[PBEsol] copper (Fm-3m, #225), solute Au on the (100) surface, on unreconstructed stepped (9 -1 1) with 11.4 Å terraces and step edges parallel to [011], one Au every 7.6 Å along the step direction (remark: the same calculation in r2SCAN+rVV10 missed its lab check; the binding is too near zero to tell its sign): binding energy to the step (from its best terrace site to its best step site, positive if it gathers at steps) = 0.03 eV, change in the step energy per length (on moving the Au from the terrace to the step) = -4 meV/Å, log10 of the ratio of its best step site's occupancy to its best terrace site's (dilute Boltzmann estimate at 25 °C) = 0.6, log10 of the ratio of its best step site's occupancy to its best terrace site's (dilute Boltzmann estimate at 200 °C) = 0.4, log10 of the ratio of its best step site's occupancy to its best terrace site's (dilute Boltzmann estimate at 400 °C) = 0.3
[LDA on rescaled PBEsol geometries] elemental ruthenium (P6_3/mmc, #194), solute Co on the (0001) surface, non-reconstructed (01-19) stepped surface, terraces of average width 10.5 Å bounded alternately by A and B steps, for the densely packed B step with triangular microfacets, Co line density 1/(8.1 Å) along the step (remark: the same calculation in r2SCAN+rVV10 missed its lab check): binding energy to the step (from its best terrace site to its best step site, positive if it gathers at steps) = 0.16 eV, change in the step energy per length (on moving the Co from the terrace to the step) = -19 meV/Å, log10 of the ratio of its best step site's occupancy to its best terrace site's (dilute Boltzmann estimate at 25 °C) = 2.6, log10 of the ratio of its best step site's occupancy to its best terrace site's (dilute Boltzmann estimate at 200 °C) = 1.7, log10 of the ratio of its best step site's occupancy to its best terrace site's (dilute Boltzmann estimate at 400 °C) = 1.2